{"compound": "non-crystalline P11S27Se62", "method": "r2SCAN+rVV10", "remark": "a learned potential made the glass", "harmonic heat capacity (100 K) [J/(g K)]": 0.257, "harmonic heat capacity (150 K) [J/(g K)]": 0.311, "harmonic heat capacity (200 K) [J/(g K)]": 0.343, "harmonic heat capacity (250 K) [J/(g K)]": 0.362, "harmonic heat capacity (300 K) [J/(g K)]": 0.374, "harmonic heat capacity (400 K) [J/(g K)]": 0.388}
{"compound": "non-crystalline O0.6Sc0.4", "system": "F_{i} defect, mean of the individual site values", "method": "HSE06", "remark": "this method missed its lab check; a learned potential made the glass", "vertical level above valence band (charge 0 to -1) [eV]": 2.79, "vertical level below conduction band (charge 0 to -1) [eV]": 2.69}
{"compound": "amorphous Ta48Ti27La25 oxide", "method": "r2SCAN+rVV10", "remark": "a learned potential made the glass", "Cahill-Pohl minimum thermal conductivity at 300 K [W/(m K)]": 0.80, "Cahill-Pohl minimum thermal conductivity at high temperature [W/(m K)]": 0.86, "longitudinal speed of sound [km/s]": 4.32, "transverse speed of sound [km/s]": 2.26}
{"compound": "non-crystalline HfZrOxNy (Hf:Zr = 54:46, O:N = 67:33)", "method": "r2SCAN+rVV10", "remark": "a learned potential made the glass; this method failed its lab check; its conductivities tend to be low", "Allen-Feldman thermal conductivity (600 K) [W/(m K)]": 0.995}